Within HSE06 ΔSCF, an added N atom (bonded to 3 Si at 1.77 to 1.78 Å; 0.9 Å into the 4H-SiC from the interface at the C face (000-1) of 4H-SiC) at a C dangling bond (backed by three Si) with N in place of the C (charge 0; 0.9 Å into the 4H-SiC from the interface at the C face (000-1) of 4H-SiC) in a stack of SiO2 on the polar faces of 4H-SiC (remark: atoms' shifts narrowly missed their lab check; one small model of the interface) is found to have a N 1s XPS peak position in binding energy (4H-SiC VBM at zero, calibrated to one measured peak) of 396.03 eV.
The etch step (*N)Si(OH)3 + H2O(g) → *NH + Si(OH)4(g) (H2O breaking the last Si-N back bond, with a neighbouring group of the surface as the proton's relay; once the site has reacted with 2 H2O) on β-Si3N4(0001) with 6.0 OH and 6.0 NH per nm² (1.50 nm² cell) was studied in transition-state theory on HSE06-D3(BJ)//r²SCAN+rVV10 (remark: r2SCAN+rVV10 missed its lab check on barriers; the reference surface relaxed to a lower form; the surface is metastable, as it has a lower form), where its log10 of the reaction rate per free site in s⁻¹ from the gas phase at 1 Torr and 25 °C equals -19.7, its log10 of the reaction rate per free site in s⁻¹ from the gas phase at 1 Torr and 250 °C equals -11.1, its log10 of the reaction rate per free site in s⁻¹ from the gas phase at 1 Torr and 600 °C equals -6.4, its log₁₀ of the surface reaction rate constant k (s⁻¹) from the adsorbed state at 25 °C equals -18.2, its log₁₀ of the surface reaction rate constant k (s⁻¹) from the adsorbed state at 250 °C equals -5.5 and its log₁₀ of the surface reaction rate constant k (s⁻¹) from the adsorbed state at 600 °C equals 1.2.
A Zn atom (bonded to 4 O; 2.63 Å from the defect) at interstitial H (charge -1; as a hydroxyl; nearest metals Zn at 2.6 Å, Ga at 2.7 Å, In at 2.7 Å, In at 2.7 Å and Zn at 3.1 Å) in amorphous InGaZnO_x (In/Ga/Zn molar ratio 2/1/1) was studied in HSE06 on r²SCAN geometries (remark: such values missed their lab check; a learned potential made the glass; it may ionize in a larger cell; metals trap two of the electrons, and in HSE06 such forms are almost never as stable as charge +1), where its QCC C_Q for Zn-67 equals 13.1 MHz.
C2H5* on Cl-precovered Mo(110), 8.9 Cl nm⁻² (1.12 nm² cell) was studied in RPBE//rev-vdW-DF2 (remark: the same calculation in rev-vdW-DF2 missed its lab check on clean surfaces), where its formation energy w.r.t. CH4(g) + H2(g) equals 3.41 eV and its weakening of adsorption relative to the clean surface (positive if weaker) equals 2.09 eV.
The band of the Si-O stretch of OH bonded to Si (mixed with the bend of OH bonded to Si; motion of the slab's own bonds; one mode per cell) at the reacting site after the step O-H* + (O)2MoCl3* → (O)3MoCl2* + HCl (earlier: MoCl5 binds at O-H and loses Cl as HCl, then the grafted group loses Cl as HCl to another O-H) on a-SiO2 terminated by OH at an areal density of 4.1 nm⁻² (1.5 nm² cell) was studied in r²SCAN+rVV10 (remark: such values missed their lab check in r2SCAN+rVV10; one small patch, and a learned potential made the glass; the product may have lower forms), where its wave number (harmonic) equals 1010 cm-1.
The reaction Hf-O + H2 → Hf-H + H-O of one molecule with one Hf-O bond in Hf2Si2O5N2 with an amorphous structure (at one 2.33 Å bond picked as typical, with the attacked Hf bonded to 5 O and 2 N, and the leaving O to 1 Si and 2 Hf at angles of 87° and 108° to the bond) was studied in r²SCAN on r²SCAN+rVV10 geometries (remark: not checked against measurements; a learned potential made the glass; the search is unsure in glasses with a metal), where its energy of the molecular precursor state relative to the gas-phase molecule plus the empty glass equals 0.44 eV.
A surface Hf atom (bonded to 4 O, and to F of the adsorbate; 0.9 Å below the adsorbate-free surface's top heavy atom) beside intact adsorbed BF3 on HfO2(001) (monoclinic, clean surface) (coverage 0.95 per nm²) was studied in r²SCAN ΔSCF on r²SCAN+rVV10 geometries (remark: its lab check passed, but had no case like this; the surface is metastable, as it has a lower form; partly dissociated, with a bond stretched by over 18%; its calibration, in a metal, may not carry over; at best metastable, as a reacted form is lower; a bond of the surface opens; less sure for a transition metal in a compound), where its EB(Hf 4f7/2) (adsorbate-free surface E_vac = 0, calibrated to one experimental line) equals 22.39 eV.
Within r2SCAN, an O atom (bonded to 2 In and 2 Zn; 3.74 Å from the defect) at interstitial H (charge -1; as a hydroxyl; nearest metals Zn at 2.5 Å, In at 2.7 Å, In at 2.8 Å, In at 3.0 Å and Zn at 3.1 Å) in amorphous InGaZnO_x (In/Ga/Zn molar ratio 2/1/2) (remark: not checked against measurements; a learned potential made the glass; metals trap two of the electrons, and in HSE06 such forms are almost never as stable as charge +1; includes a lasting rearrangement of the glass; without the cell's charged background, about 0.2 eV higher per unit of positive charge; with the core hole its sign may differ) is found to have an initial-state O 1s core-level binding energy shift relative to the O average in the defect-free film of -0.06 eV and an initial-state O 1s core-level binding energy shift relative to the same atom in the defect-free structure of 0.05 eV.